| formula | space group | system | theory | density of states within about 0.4 eV of the Fermi energy [states/eV per atom] |
|---|---|---|---|---|
| rhombohedral TiKS2 | R3m | neutral vacancy on the potassium sublattice (VK), simulation box of 28 atoms | PBEsol | 0.611 |